Computed values

When the TiSi(210) surface reaction CH3NH* → CH2NH* + H* (Si-terminated slab, cell edges b < c < a) is calculated with optB88-vdW//rev-vdW-DF2 (remark: the same calculation in rev-vdW-DF2 missed its lab check), the activation barrier from the adsorbed reactant is 1.01 eV.

When a periodically ordered alloy containing 1 Sn_Al per 8 Al lattice sites in AlN [P6_3mc] (wurtzite structure, neutral Al7SnN8 cell of symmetry P3m1, in tension along [0001], other stresses relaxed) is calculated with r²SCAN (remark: run without spin, though a magnetic state lies lower at the highest stress), the true tensile stress (at 1% tensile strain) is 3.02 GPa, the true tensile stress (at 2.5% tensile strain) is 7.65 GPa, the true tensile stress (at 5% tensile strain) is 15.2 GPa, the true tensile stress (at 7.5% tensile strain) is 22.2 GPa, the true tensile stress (at 10% tensile strain) is 27.8 GPa and the true tensile stress (at 11.2% tensile strain) is 29.3 GPa.

When a substitutional Mg atom in cubic diamond (C) (charge +1, 3 unpaired electrons, no free-carrier scattering, 1e20 defects/cm³) is calculated with r²SCAN + T-matrix and Boltzmann transport (remark: this method missed its lab check on dopants that give free carriers; leaves out scattering by the defect's spin or reorientation), the reduction of the lattice thermal conductivity at 300 K is 73 % and the added thermal resistivity at 300 K is 1.2 m K/kW.

We ran r²SCAN-D4//ωB97X-D3(BJ) on the post-reaction complex of the abstraction MoBr4 + CH3 → MoBr3 + CH3Br in the gas phase (quartet) (remark: not checked against measurements) and found that its enthalpy at 298 K relative to the separated reactants is -12.8 kJ/mol.

When CH3CCHCCH2/CoSi(100) with mixed Co/Si termination is calculated with rev-vdW-DF2 (remark: this method missed its lab check), the formation energy (against CH4(g) and H2(g)) is 4.45 eV.

When the first transition state in the aqueous cleavage of the Ge-O bond of GeCl2(OH)-OGeH3 (a cluster model of GeO2) by HF (3 further explicit waters, etchant at 1 mol/L, associative path; at this point: Ge-F forms and 2 H transfers) is calculated with B3LYP-D4/C-PCM, the Ge-O distance (bond to the leaving group) is 1.757 Å, the magnitude of the imaginary frequency is 159 cm-1, the Ge-F distance (forming bond) is 2.430 Å and the angle between the forming bond and the bond to the leaving group is 81 degrees.

We ran r²SCAN on Br on O's site in α-Al2O3 [R-3c] (net spin 0 μB at charge +5 and 1 μB at charge +4) (remark: it has rearranged away from the named sites; one charge is never the lowest (negative U); an unsure charge correction; such values missed their lab check) and found that its emission width at 0 K (electron capture at charge +5) is 0.70 eV.

We ran LAK on r²SCAN geometries on an In atom (neighbours O at 2.09, 2.10, 2.16, 2.16 and 2.19 Å; nearest metal Ga at 3.33 Å; 4.75 Å from the defect) at an O vacancy (charge +1; the missing O was bonded to 1 In and 2 Ga; nearest metals Ga at 1.8 Å, Ga at 1.9 Å, In at 2.0 Å, Ga at 3.0 Å and Ga at 3.3 Å) in amorphous In-Ga oxide (In:Ga = 1:2) (remark: a learned potential made the glass; this form is never the stable one in HSE06) and found that its net s spin on the atom (in its PAW sphere) is 0.002 electrons, its net p spin on the atom (in its PAW sphere) is 0.001 electrons and its net d spin on the atom (in its PAW sphere) is 0.000 electrons.

We ran CCSD(T)//ωB97X-D3(BJ) on the gas-phase dissociative electron attachment e⁻ + CoClBr → CoCl + Br⁻ (remark: not checked against measurements; spin-contaminated) and found that its thermochemical threshold energy at 0 K is 0.58 eV.

We ran r²SCAN+rVV10 on an m-HfO2 (010) slab in vacuum (P21/c, 6 cation layers) (with 2 H2O taken up on each face per 26 Å² cell) (remark: this method missed its lab check) and found that its surface energy (mean of both faces, relative to the crystal and free H2O at 0 K) is -0.18 J/m2 and its energy change from the bare film (per H2O taken up, negative if favorable) is -1.622 eV.

We ran LAK on r²SCAN geometries on an In atom (bonded to 4 O; to 5 O without the defect; 2.32 Å from the defect) at an O vacancy (charge +2; the missing O was bonded to 1 In, 1 Ga and 2 Zn; nearest metals Zn at 1.7 Å, In at 2.3 Å, Ga at 2.5 Å, Zn at 3.1 Å and Zn at 3.3 Å) in amorphous In-Ga-Zn oxide (In:Ga:Zn = 1:1:2) (remark: such values missed their lab check, which had only other elements; a learned potential made the glass; includes a lasting rearrangement of the glass) and found that its quadrupole coupling C_Q of ¹¹⁵In is 256 MHz.

We ran r²SCAN on interstitial O in alpha-quartz SiO2 [P3221] (net spin 1 μB at charge +1 and 0 μB at charge 0, in a metastable form at charge +1) (remark: such values missed their lab check) and found that its effective phonon energy (charge +1, along the +1/0 configuration coordinate) is 30 meV, its relaxation energy (charge 0, from the geometry of charge +1) is 1.77 eV, its Huang Rhys factor (charge 0, from the geometry of charge +1) is 40, its effective phonon energy (charge 0, along the +1/0 configuration coordinate) is 38 meV and its emission width at 0 K (electron capture at charge +1) is 0.75 eV.

We ran transition-state theory on r²SCAN+rVV10 on the reaction O-H* + Ru(acac)3 → O-Ru(acac)2* + Hacac (Ru(acac)3 = tris(acetylacetonato)ruthenium) on amorphous Ta2O5 with 4.7×10¹⁴ OH/cm² (1.27 nm² cell, gas at 10 Pa) (remark: this method missed its lab check on sticking probabilities; crowded by its periodic images; one patch of a glass that a learned potential made; the slab has a lower form) and found that its log10 of the net rate per site in s⁻¹, ignoring competing reactions (150 °C) is -6.7, its log10 of the net rate per site in s⁻¹, ignoring competing reactions (250 °C) is -3.1, its log10 of the net rate per site in s⁻¹, ignoring competing reactions (350 °C) is -3.1 and its log10 of the net rate per site in s⁻¹, ignoring competing reactions (450 °C) is -3.2.

When the elementary step IrCl(CO)2* + * → IrCl(CO)* + CO* on Ir(111) is calculated with harmonic transition-state theory on optB88-vdW//rev-vdW-DF2 (remark: the same calculation in rev-vdW-DF2 missed its lab check on barriers), the log10 of the forward rate constant in s⁻¹ (200 °C) is 8.9, the log10 of the forward rate constant in s⁻¹ (300 °C) is 9.6, the log10 of the forward rate constant in s⁻¹ (400 °C) is 10.2 and the log10 of the backward rate constant in s⁻¹ (300 °C, per site at unit coverages) is 6.3.

We ran LAK on BaOs4Sb12 [Im-3] (r2SCAN structure) and found that its product ρλ of resistivity and mean free path (constant mean free path) is 33.1 ×10⁻¹⁶ Ω m².

When CaNi2Si [P6_3/mmc] is calculated with r²SCAN (remark: not checked against measurements), the ballistic conductance per area (across the (0001) plane) is 0.328 ×10¹⁵ S/m², the ballistic conductance per area (across the (10-10) plane) is 0.914 ×10¹⁵ S/m², the ballistic conductance per area (across the (11-20) plane) is 0.901 ×10¹⁵ S/m², the ballistic conductance per area (across the (10-11) plane) is 0.870 ×10¹⁵ S/m² and the ballistic conductance per area (mean over all planes) is 0.751 ×10¹⁵ S/m².